Calculated properties

We ran r2SCAN+rVV10//rev-vdW-DF2 on Ru(dmpd)2 adsorbed on Ru(0001) precovered with 1.3 dmpd per nm² (1.59 nm² cell, dmpd: 2,4-dimethylpentadienyl) (remark: the same calculation in rev-vdW-DF2 missed its lab check on clean surfaces) and found that its adsorption energy (negative if bound) is -1.36 eV and its change in adsorption energy from the clean surface (positive if weaker) is 0.59 eV.
We ran LAK on r2SCAN geometries on a Ga atom (bonded to 4 O; to 5 O without the defect; 2.12 Å from the defect) at an O vacancy (charge +2; the missing O was bonded to 1 Ga and 3 Zn; nearest metals Ga at 2.1 Å, Zn at 2.2 Å, Zn at 2.3 Å, Zn at 2.4 Å and Zn at 3.7 Å) in Ga-Zn-O in the amorphous phase (Ga:Zn at. ratio 1:1) (remark: such values missed their lab check; a learned potential made the glass) and found that its quadrupole coupling C_Q of ⁷¹Ga is 30.6 MHz.